Simulation summary

Within DFT (r2SCAN), Ni2NaSe2 (I4/mmm, #139) (remark: the magnetic order is undecided) is found to have a net magnetic moment of 0.43 μB per atom.
Within DFT (PBE), GdKO2 (R-3m, #166) is found to have a net magnetic moment of 0.00 μB per atom.
CoCrO5P (C2/c, #15) was studied in r2SCANh, where its net magnetic moment equals 0.00 μB per atom.
Within DFT (r2SCAN), LiBF4 (Cmcm, #63) is found to have a net magnetic moment of 0.00 μB per atom.
Ti2MgBaO6 (R3, #146) was studied in DFT (r2SCAN), where its net magnetic moment equals 0.00 μB per atom.
Within r2SCAN+U, MnNaB2O5 (P-1, #2) is found to have a net magnetic moment of 0.00 μB per atom.
U4Li3O12 (R3, #146) was studied in DFT (r2SCAN) (remark: the magnetic order is undecided), where its net magnetic moment equals 0.05 μB per atom.
Within DFT (PBE), VReB2 (Amm2) is found to have a net magnetic moment of 0.00 μB per atom.
Within DFT (r2SCAN), ZrNpC2 (P4/nmm, #129) is found to have a net magnetic moment of 0.00 μB per atom.
CoLa (P6_3/mmc, #194) was studied in DFT (r2SCAN), where its net magnetic moment equals 0.00 μB per atom.
CrTl2O4 (Fddd, #70) was studied in DFT (PBE), where its net magnetic moment equals 0.00 μB per atom.
AgMnO2 (C2/m) was studied in r2SCAN+U, where its net magnetic moment equals 0.83 μB per atom.